Simulation summary

PbSi5 (P3m1); PET-OMat-S (machine-learned potential); lowest optical-branch frequency at the BZ center (negative for an imaginary mode) 47.76 cm^-1
wurtzite InAs, -3% (0001) biaxial strain, out-of-plane dimension fixed; GFN1-xTB (tight binding); lowest optical-branch frequency at the BZ center (negative for an imaginary mode) -25.54 cm^-1
rutile GeO2, +2% (001) biaxial strain, out-of-plane dimension fixed; PBE; lowest optical-branch frequency at the BZ center (negative for an imaginary mode) 163.3 cm^-1
In2Al3N3Sb2 (Cm); PET-OMAD-S (machine-learned potential); lowest optical-branch frequency at the BZ center (negative for an imaginary mode) 58.09 cm^-1